Simulation summary

| Crystal | Symmetry | System | Theory | Remark | Result |
|---|---|---|---|---|---|
| monoclinic HfO2 | P2_1/c, #14 | substitutional zirconium on the hafnium site paired with substitutional carbon on the oxygen site, charge +1, spin 1/2, on the O site with 3 Hf at a mean 2.08 Å, about C1 symmetry, nucleus: Zr with 6 O at 2.08 to 2.22 Å and 1 C at 2.14 Å, part of the defect, 2.14 Å from the atom with the most spin | r2SCAN on HSE06 geometries | the isotropic part lacks core polarization; in a test radical the isotropic part was over 25% off the all-electron value | axial hyperfine parameter b of ⁹¹Zr (defined by A∥ = a + 2b) -2.17 MHz |
| Mo(CH2CHCH2)4 adsorbed on Mo(110) already carrying 9.1 O adatoms per square nanometre | - | in-plane cell area 1.75 nm² | RPBE//rev-vdW-DF2 | the same calculation in rev-vdW-DF2 missed its lab check on clean surfaces; it binds differently on the clean surface | shift in adsorption energy vs. the clean surface (positive if weaker) 0.75 eV |
| amorphous In-Ga oxide (In:Ga = 3:1) | - | O atom (bonded to 4 In; 2.94 Å from the defect) at interstitial H (charge -1; as a hydroxyl; nearest metals In at 2.6 Å, In at 2.6 Å, In at 3.0 Å, In at 3.0 Å and Ga at 3.2 Å) | r2SCAN | such values missed their lab check; a learned potential made the glass; it may ionize in a larger cell; metals trap two of the electrons, and in HSE06 such forms are almost never as stable as charge +1; includes a lasting rearrangement of the glass | C_Q(¹⁷O) -2.21 MHz; ηQ 0.76 |
| BF3 adsorbed on fluorinated β-Ga2O3(010) with 2.9 terminal and 8.7 bridging F per nm² | - | 0.73 intact molecules per nm² | r2SCAN+rVV10 | the surface is metastable, as it has a lower form | surface deformation energy 0.50 eV; E_def(adsorbate) 1.33 eV; adsorbate-slab interaction energy, excluding deformation energies -3.07 eV; non-local van der Waals contribution to the adsorption energy -0.22 eV; change in zero-point vibrational energy on adsorption 0.03 eV; largest harmonic wavenumber of the adsorbed species 1368 cm⁻¹ |